At the LAK on r²SCAN geometries level, a Ga atom (bonded to 4 O at 1.81 to 1.87 Å) in amorphous InGaZnO4 of low density (5.24 g/cm³) (defect-free, quenched sample 6) (remark: such values missed their lab check; a learned potential made the glass) shows a C_Q(⁷¹Ga) of -12.1 MHz.
According to ωB97X-D3(BJ), gaseous SiEt2⁻ (doublet, anion of: diethylsilicon) has a charge on the Si atom from Hirshfeld population analysis (HPA) of -0.35 e, a Hirshfeld group charge per CH2CH3 unit of -0.33 e, a Hirshfeld spin population on the Si atom of 0.79 and a Hirshfeld spin population on each ethyl ligand of 0.11.
At the transition-state theory on rev-vdW-DF2//r²SCAN+rVV10 level, the reaction O-H* + Hf(NMe2)4 → O-Hf(NMe2)3* + HNMe2 (Hf(NMe2)4 = tetrakis(dimethylamido)hafnium) at a full inhibitor layer of trimethoxy(propyl)silane (bound by Si(nPr)(OMe)3 + H* → SiC5H13O2* + CH4O; 1.8 per nm²) on TiN(111), with a full layer of O in the places of the next N, and H on one O in three (1.62 nm² cell, gas at 10 Pa) (remark: not checked against measurements; an unconfirmed saddle; with estimated vibrations) shows an Arrhenius E_a of the reaction from the adsorbed state at 250 °C of 2.72 eV, a base-10 logarithm of the unimolecular rate constant from the adsorbed state in s⁻¹ at 250 °C of -16.3 and a log10 of the reactive uptake coefficient at 250 °C of -28.8.
According to r²SCAN, a F–H defect pair (F_i–H_i) in zincblende Si0.5Ge0.5 (an ordered alloy, charge 0, C3v symmetry, local vibrational mode: the 4th highest of 5, 2-fold degenerate, in a phonon gap) (remark: its lab check passed, but had no case like this) has a harmonic vibrational frequency of 276 1/cm.
According to PBEsol (partly with r²SCAN force constants) + T-matrix and Boltzmann transport, a substitutional P impurity at the B site (P_B) in c-boron nitride (charge +1, 1 unpaired electron, no free-carrier scattering, 1e20 defects/cm³) (remark: the same calculation in r2SCAN missed its lab check on dopants that give free carriers; the defect's scattering is probably a little low; leaves out scattering by the defect's spin or reorientation) has a phonon thermal conductivity degradation (T = 300 K) of 46 % and an increase in thermal resistivity at 300 K of 1.0 m K/kW.
According to RPBE//r²SCAN+rVV10, the removal of one surface atom as Cu(g) on initially bare Cu(110), after adsorbing 22.3 O per nm² (0.72 nm² cell) (remark: not checked against measurements; a rebuilt layer, which a real surface needn't reach; an upper bound; r2SCAN+rVV10's magnetism here may be an artefact) has a minimum removal energy over the sites sampled, any ligands coming from the surface of 3.60 eV.
At the r²SCAN+rVV10 level, a Pca2_1 Hf0.5Zr0.5O2 (001) slab in vacuum (6 cation layers) (polar axis c, Hf and Zr in alternate planes, at -3% biaxial strain, bare, faces named by its polarization as cut) (remark: this method missed its lab check; the film left that phase as it relaxed, and what it became depends on the search) shows a relative change in interlayer spacing from the bulk value for cation layers 1 and 2 (layer 1 at the positive face of the polarisation) of 3.1 %, a relative change in interlayer spacing from the bulk value for cation layers 2 and 3 (layer 1 at the positive face of the polarisation) of 2.0 %, a relative change in interlayer spacing from the bulk value for cation layers 3 and 4 (layer 1 at the positive face of the polarisation) of 1.6 %, a relative change in interlayer spacing from the bulk value for cation layers 4 and 5 (layer 1 at the positive face of the polarisation) of 2.0 % and a relative change in interlayer spacing from the bulk value for cation layers 5 and 6 (layer 1 at the positive face of the polarisation) of 3.1 %.
According to r²SCAN, Cs5Cd2Tl11 (Amm2) (axes a < c < b) has a length of lattice vector a of 5.701 Å, a cell parameter along the b axis of 18.348 Å and a c-axis lattice parameter of 13.460 Å.
At the r²SCAN+rVV10 level, the reaction N-Ta(NMe2)4* + NH3 → N-Ta(NH2)(NMe2)3* + HNMe2 (co-reactant's ligand exchange; following N-H* + Ta(NMe2)5 → N-Ta(NMe2)4* + HNMe2; the grafted Ta is bonded to one NH of the surface) on β-Si3N4(0001) with mixed NH2 (6.0 per nm²) and NH (6.0 per nm²) termination (1.50 nm² cell) shows a d_Ta-N (new bond, final state) of 2.02 Å.
According to r²SCAN-D4//ωB97X-D3(BJ), the reaction WF3(OH)(g) + e⁻ → WF2(OH)⁺(g) + F⁻(g) + e⁻ (remark: not checked against measurements; a ground state's spin is unsure) has an E_th (thermochemical, 0 K) of 9.86 eV.
According to PBEsol on HSE06 geometries, the mean line of the regular N atoms inside the amorphous Si3N4 in a stack of Si3N4 layer on the (001) surface of silicon (remark: one small model of the interface) has a standard deviation of the site-resolved initial-state N 1s XPS shifts of 0.38 eV.
According to transition-state theory on optB88-vdW//r²SCAN+rVV10, bis(ethylcyclopentadienyl)ruthenium adsorbed on a full inhibitor layer of 1,2,4-triazole (bound by triazole → C2H3N3*; 3.8 per nm²) on clean Ru(0001) (1.57 nm² cell, gas at 10 Pa) (remark: not checked against measurements; with estimated vibrations) has a log10(θ) at adsorption-desorption equilibrium for the intact molecule, 250 °C, reactions ignored of -6.0.
At the r²SCAN+rVV10 level, a 5-atom Ta cluster on Ti(0001) (lowest form found, unreacted with the surface) (remark: this method missed its lab check; the slab's magnetism may be an artefact) shows an energy released per atom when isolated adatoms aggregate into the cluster (positive if exothermic) of 1.16 eV, a detachment energy of one atom to an isolated adatom of 1.29 eV, an E_form per atom (vs. bulk metal) of 1.19 eV, an E_b/n relative to isolated gas-phase atoms (positive = bound) of 7.11 eV and a fragmentation energy into adsorbed clusters of 3 and 2 atoms of 1.81 eV.
According to transition-state theory on RPBE with r²SCAN+rVV10's prefactor, a single Pt adatom on Pt(100) (remark: the same calculation in r2SCAN+rVV10 missed its lab check on barriers; the prefactor is assumed, and may be tenfold off) has a Γ_ex per path for adatom exchange with a surface atom at 25 °C of 1.3e+06 s⁻¹, a Γ_ex per path for adatom exchange with a surface atom at 100 °C of 2.4e+07 s⁻¹, a Γ_ex per path for adatom exchange with a surface atom at 250 °C of 6.2e+08 s⁻¹ and a Γ_ex per path for adatom exchange with a surface atom at 400 °C of 3.8e+09 s⁻¹.
According to PBE0-D3(BJ)//ωB97X-D3(BJ), the gas-phase dissociative electron attachment e⁻ + SiMe2(NCO) → SiMe2⁻ + NCO (remark: not checked against measurements) has an E_th (thermochemical, 0 K) of 3.70 eV.
According to r²SCAN + one-dimensional multiphonon theory with HSE06 coupling, interstitial Ru (Ru_i) in α-aluminum(III) oxide (R-3c) (net spin 0 μB at charge +2 and 1 μB at charge +1) (remark: from an extrapolated curve; depends on where the coupling is taken; such values missed their lab check badly, and real capture can be far faster) has an electron capture cross section by direct multiphonon emission at 300 K for the defect in charge state +2 of 2.2e-14 cm².
At the optB88-vdW//rev-vdW-DF2 level, the reaction Sc(acac)3(g) + 3 [AlCl3]2(g) + 6 H2(g) → Al3Sc(s) + 3 Al(acac)Cl2(g) + 12 HCl(g) (acac: acetylacetonate) (remark: this method missed its lab check, putting depositions too far uphill) shows an electronic energy change of the reaction, ΔE of 14.24 eV, a reaction free energy ΔG(T = 200 °C, p_i = 1 bar for each gas) of 10.62 eV, a reaction free energy ΔG(T = 300 °C, p_i = 1 bar for each gas) of 9.88 eV and a reaction free energy ΔG(T = 400 °C, p_i = 1 bar for each gas) of 9.16 eV.
At the r²SCAN level, a substitutional Se impurity at the O site (Se_O) in monoclinic hafnium(IV) oxide (P21/c) (on the O site with 4 Hf neighbours at a mean 2.20 Å, net spin 0 μB at charge +4 and 1 μB at charge +3, in a metastable form at charge +3) (remark: it has rearranged away from the named sites; one charge is never the lowest (negative U); such energies were too low in their lab check) shows a photon energy of vertical emission on electron capture at charge +4, if radiative of 0.94 eV.
According to RPBE-D3//r²SCAN+rVV10, SiHCl3/wz-ZnO(10-10), hydroxylated (terminal OH: 3.0 nm⁻², bridging OH: 3.0 nm⁻², H2O: 3.0 nm⁻²) (coverage 0.75 per nm², reacted: split into SiOH2Cl2 (with OH from the surface, unbound) and Cl (on Zn), 1 Si-Cl bond opened) (remark: not checked against measurements; other products may be lower) has an energy change on reactive adsorption of the gas-phase molecule (negative if exothermic) of -1.43 eV.
According to HSE, a peroxide defect formed by hole self-trapping (charge state +2) in amorphous In-Ga-Zn-O (In:Ga:Zn = 4:2:3) (on atoms within a few Å of an O site at the top of the valence band, originally bonded to Zn at 1.90 Å, In at 2.04 Å, In at 2.17 Å, Fermi level at the conduction band minimum, against the perfect film) (remark: a learned potential made the glass; not checked against measurements, and a related check on crystals missed; one site in one model) has an E_form, charge state +2 of 2.22 eV.
According to PBE0-D3(BJ) on r²SCAN+rVV10 geometries, one triplet O2 molecule in hydrogenated amorphous silicon carbonitride (a-SiCN:H, 39 at.% H, Si36N22C28H54 cell) (at one cell's lowest site, centred 2.19 Å from the nearest atom of the undisturbed glass, closest contact O to H 2.48 Å) (remark: not checked against measurements; the glass is a bond-switching model; the search can miss sites where the gas takes an electron or reacts) has a solution energy (relative to the free gas, negative if bound) of -0.12 eV.
According to HSE06+rVV10 on r²SCAN+rVV10 geometries, one Ta atom on free-standing monolayer 1H-MoS2 with one Mo vacancy (where it lands, in a periodic sheet of 80 atoms) has a HOMO energy referenced to vacuum at the atom-bearing face of -6.40 eV and an E_LUMO vs. vacuum level on the side with the atom of -5.92 eV.
At the B2GP-PLYP-D3(BJ)//ωB97X-D3(BJ) level, the splitting of a free SnCl2 molecule into neutral SnCl and Cl fragments (remark: not checked against measurements) shows a bond dissociation energy at 0 K of 3.90 eV.
At the r²SCAN molecular dynamics level, the recoil ejection of O from the surface of α-cristobalite SiO2(101) with 4.9 F per nm² (kick 25° from the outward normal at a random open azimuth to the O atom, which has 2 O-Si bonds to the surface and lies 1.42 Å below the highest atom, 1.63 nm² cell at 0 K, one trajectory after a recoil of 14.03 eV) shows a peak restoring force on O of 7.65 eV/Å, a vertical rise Δz of O at maximum force of 1.07 Å, an outgoing angle θ_out measured from the normal as the O gets clear of the surface of 25 deg, a kinetic energy of O parallel to the surface at the moment of escape of 0.29 eV, a substrate kinetic energy as the oxygen atom escapes from the surface of 0.96 eV and a max atomic displacement (slab atoms, at the time of O escape) of 1.06 Å.
At the CCSD(T)//ωB97X-D3(BJ) level, the gas-phase ion-pair formation e⁻ + TaO2 → TaO⁺ + O⁻ + e⁻ (remark: not checked against measurements) shows an E_th (thermochemical, 0 K) of 13.26 eV.
According to r²SCAN-D4//ωB97X-D3(BJ), the gas-phase dissociative electron attachment e⁻ + SiCl2(SMe2) → SiCl2⁻ + Me2S (remark: not checked against measurements) has an E_th (thermochemical, 0 K) of -0.50 eV.
At the DFT-LDA level, Ga0.75Sc0.25N in the NaCl (B1) structure containing 8.33% lutetium on the metal sites (stress-free, one quasi-random Ga32Sc12Lu4N48 cell) (remark: the same calculation in r2SCAN+rVV10 missed its lab check) shows a total energy relative to the wurtzite structure of 350.6 meV per formula unit.
According to r²SCAN, an O vacancy with added 2 H near the interface of amorphous HfO2 on amorphous SiO2 (0.3 Å into the amorphous HfO2 from interface 1) (remark: one site in one model; shallow levels aren't counted; the passivant doesn't stay bonded at the defect; a nearby site is lower; a lower state of another sort isn't counted) has a stable defect charge at E_F − E_V = 0, with E_V that of a-HfO2 of 4 e and a charge state of lowest formation energy at the conduction band minimum of amorphous HfO2 of -2 e.
At the r²SCAN+rVV10//rev-vdW-DF2 level, SiO adsorbed on Si-terminated MnP-type RhSi(011) (axes b < a < c) (remark: the same calculation in rev-vdW-DF2 missed its lab check) shows an adsorption energy E_ads (negative = bound) of -3.37 eV and a formation energy E_f with respect to gaseous H2O, SiH4 and H2 of -1.61 eV.
At the PBEsol ΔSCF on r²SCAN+rVV10 geometries level, a surface Al atom (bonded to 3 N, and to S of the adsorbate; 0.1 Å below the adsorbate-free surface's top heavy atom) beside intact adsorbed EtSH on AlN(10-10) (clean surface) (coverage 1.08 per nm²) (remark: its lab check passed, but had no case like this; its calibration, in a metal, may not carry over; at best metastable, as a reacted form is lower) shows an Al 2p3/2 BE (vs. E_vac of the adsorbate-free surface, one-point calibration to experiment) of 77.86 eV.
According to HSE06 on r²SCAN geometries, an In atom (neighbours O at 2.07, 2.15, 2.21, 2.23, 2.23 and 2.25 Å; nearest metal Zn at 3.02 Å; 4.19 Å from the defect) at interstitial H (charge 0; as H on metal; nearest metals Zn at 1.7 Å, Zn at 2.8 Å, Ga at 2.9 Å, In at 3.2 Å and In at 3.3 Å) in amorphous In-Ga-Zn-O (In:Ga:Zn = 2:1:2) (remark: a learned potential made the glass; the structure isn't a minimum in HSE06; this form is never the stable one in HSE06) has a s-orbital spin population in the atom's PAW sphere of -0.001 electrons, a p-projected spin density integrated over the atomic PAW sphere of 0.000 electrons and a d spin density integrated over the atom's PAW sphere of 0.000 electrons.
According to GGA-PBEsol, polar orthorhombic (Pca21) Hf0.5Zr0.5O2 with Y on 6.25% of the cation sites, Sc on 6.25% of the cation sites and compensating vacancies on 3.12% of the O sites (stress-free, one quasi-random Hf14Zr14Y2Sc2O62 cell, lowest unconstrained path found for polarization reversal in 32 formula units) (remark: not checked against measurements; the polar phase is strongly distorted; its saddle is one of uniform reversal) has a polarisation switching barrier of 17.3 meV per formula unit.